Calculated properties

With r2SCAN, we obtain for an indium-on-nickel substitution in NiWO4 (P2/c) (1 in 4) (remark: not the ground state) a lattice constant a of 4.669 Å, a b-axis lattice constant of 5.694 Å, a c-axis length of 4.964 Å, a ⟨d⟩ from the doped site to its 6 NNs of 2.133 Å and a lattice volume change on a per-atom basis of 3.754 %. Calculations on Re substituting for In in Nb3In (Pm-3n) (1 in 8) with LDA yield a N(E) within ~0.4 eV of EF of 1.172 states/eV per atom. With r²SCAN+D3(BJ)-ATM, we obtain for a (110)-oriented RhPd5 surface (P4/mmm) (5.8 Å film) (remark: doubtful) a N(E) within ~0.2 eV of EF of 2.016 states/eV per atom. With HSE06, we obtain for a neutral bromine vacancy defect (site 1 of 2) in Cs2NbSBr5 (I4mm) (36-atom cell, from the pure elements) (remark: doubtful: it includes the strain energy of another functional's geometry) a formation energy of 1.2 eV.